First-principles data

the Ag3Au3In (011) surface in Ama2, #40 was studied in DFT-r2SCAN, where its E_surf equals 0.8 J/m². Within DFT-r2SCAN, BaSnGe in Pnma, #62 is found to have a bulk modulus B of 29 GPa. Li2CuAl in F-43m was studied in DFT-PBEsol, where its ΔHf equals -0.2 eV per atom. Within DFT-r2SCAN, VBe2C2 in P-3m1, #164 is found to have a density ρ of 4.04 g/cm³, an energy relative to competing phases of 88 meV atom⁻¹, a cohesive energy of 5.83 eV per atom and a N(EF) of 0.24 per eV per atom.